Simulation summary

Heusler Li₂CaSn; HSE; mass density 3.46 g/cm³
ordered AgTa₀.₄Nb₀.₆S₂ (R3m, rhombohedral); r2SCAN+rVV10; magnetization M 0.00 μB/atom
BaNi₂Ge₂ (Pnma, orthorhombic); r2SCAN+rVV10; mass density 6.60 g/cm³; energy above the lowest-energy combination of other phases -28 meV atom⁻¹; cohesive energy E_c 4.56 eV atom⁻¹; total DOS at the Fermi energy 0.33 per eV per atom
BaCo₂Se₄ (I4/m, tetragonal); r2SCAN+rVV10; mass density 5.71 g/cm³; energy above the lowest-energy combination of other phases 129 meV atom⁻¹; cohesive energy E_c 4.09 eV atom⁻¹